{"compound": "CH3CHCHC adsorbed on Mo/Si-terminated tetragonal MoSi2(110)", "method": "rev-vdW-DF2", "shortest bond from adsorbate C to surface Si [Å]": 1.88, "shortest bond from adsorbate C to surface Mo [Å]": 2.30, "longest C-C bond length within the adsorbate [Å]": 1.50, "C-H bond length within the adsorbate [Å]": 1.10}